* Au4Cu4Ge in I4/mmm, No. 139: PBEsol minimum optical phonon frequency ω_min at the Γ point (imaginary modes negative) 10.11 1/cm
* La5Ga2 (001) surface in C2/c, No. 15, 8.7 Å thin film: PET-OMat-S (machine-learned potential) surface energy per unit area 0.61 J m⁻²
* In3Ga3Se8 in R-3m: AM05 D(E) averaged from about 0.4 eV below to about 0.4 eV above EF 0.273 states/eV per atom
* PtSe2Br2, neutral Br vacancy in a sheet, 20-atom cell: HSE06 (remark: doubtful) VBM depth below vacuum 6.57 eV
* Ba2AgCu3As4 in P-4m2, neutral As vacancy (site 1 of 3), 30-atom cell: SOGGA D(E) averaged from about 0.4 eV below to about 0.4 eV above EF 0.365 states/eV per atom
* Ca6AuZn5 in Cmmm: PBEsol minimum optical phonon frequency ω_min at the Γ point (imaginary modes negative) 41.24 1/cm
* PdAu4Ag3, (100) film, about 10 Å thick ({110} on the underlying tetragonal axes), with Cd for the outermost Ag: optB88-vdW (remark: doubtful) D(E) averaged from about 0.2 eV below to about 0.2 eV above EF 0.283 states/eV per atom
* La3BiSe2 (10-10) surface in P-3m1, No. 164, 7.6 Å thin film: HSE06 CBM depth below vacuum 3.02 eV
* Mg2Zn3S5 in I-4m2, neutral O interstitial, 50-atom cell, from the pure elements: LDA (remark: doubtful: it includes the strain energy of another functional's geometry) formation energy E_f -1.04 eV
* orthorhombic perovskite scandium orthoaluminate, cadmium substitutional on scandium, site fraction 1/8: r2SCAN substitution energy E_sub 8.47 eV
* B1 gallium mononitride, chlorine substitutional on nitrogen, site fraction 1/27: SevenNet-0 (machine-learned potential) substitution energy E_sub 2.91 eV
* monoclinic tungsten diphosphide (100) surface, 11.1 Å thin film: r2SCAN D(E) averaged from about 0.2 eV below to about 0.2 eV above EF 0.397 states/eV per atom
* Sc5GeS4, (110) slab, ~12 Å slab cut parallel to {210} of the cubic parent structure, with Y occupying the outermost Sc sites: HSEsol+SOC work function φ 2.11 eV
* LaNi2Pt2Ga6 in Amm2, No. 38: PBEsol K0 136 GPa
* ilmenite-type magnesium titanium trioxide: LC-ωPBE calculated max. energy gap near EF 10.78 eV, calculated HOMO-LUMO energy gap ΔEHL 10.78 eV [measured: band gap = 3.7 eV (298 K)]
* Ta3MoAs3P in Cm, No. 8, neutral tantalum vacancy defect (site 1 of 3), 24-atom supercell, referenced to the pure elements: r²SCAN+SOC (remark: doubtful: it includes the strain energy of another functional's geometry) formation energy E_f 2.38 eV
* perovskite LuGaO3 in Pnma, No. 62: HISS calculated band gap 6.79 eV
* Ag3Zn2Al6 in R-3m, No. 166: r²SCAN+D3(BJ)-ATM D(E) averaged from about 0.4 eV below to about 0.4 eV above EF 0.310 states/eV per atom
* barium nickel trioxide in P6_3mc, No. 186, zinc substitutional on nickel, site fraction 1/6: PBEsol calculated max. energy gap near EF 1.143 eV, calculated HOMO-LUMO energy gap ΔEHL 0.000 eV
* InSb5Te9 in P1, No. 1, neutral antimony-on-tellurium antisite (site 5 of 9), 30 atoms per supercell: r²SCAN+D3(BJ) avg. 1NN radial relaxation around the defect (+ outward, − inward) -0.083 Å, greatest distance moved by any host atom 0.120 Å
* CaCu2Si in R-3m, (11-20) surface, 4.1 Å film: MS0 VBM depth below vacuum 3.71 eV
* AgNCO in P2_1/m, No. 11: PBE0-1/3 calculated max. energy gap near EF 5.928 eV, calculated HOMO-LUMO energy gap ΔEHL 5.928 eV
* NbVGe2Sb2 in P4mm, No. 99: MS-PBEl D(E) averaged from about 0.4 eV below to about 0.4 eV above EF 0.278 states/eV per atom
* Y2O2BrI in P4mm: LDA calculated max. energy gap near EF 3.281 eV, calculated HOMO-LUMO energy gap ΔEHL 3.281 eV